Calculated properties

With r²SCAN+rVV10, we obtain for palladium (111) surface, bare before adsorption, with 1.3 × 10¹⁴ F atoms/cm² adsorbed (cell area 0.79 nm²) (remark: from a provisional projection; its electronic state is in doubt; r2SCAN+rVV10's magnetism here may be an artefact) a mean F-Pd ICOHP (added F bonded to 3 Pd, in an fcc hollow) of -1.14 eV and a mean F-Pd bond order ICOBI (added F bonded to 3 Pd, in an fcc hollow) of 0.15.